Crystal & Space group & Method & E_form [eV/atom] \\
\hline
tungsten tin selenide (WSnSe4) & Cm & RPA@r2SCAN & -0.2 \\
W5Al2CN2 & R-3m & DFT-r2SCAN & 0.0 \\
TiV2C2 & R-3m & DFT-PBEsol & -0.7 \\
PbCd2Se3 & C2/c & DFT-r2SCAN & -0.6 \\